DFT results

At the GGA-PBEsol level, CdBeSSe [R3m, No. 160] shows a harmonic mean of the directional hole effective masses of 0.348 m_e.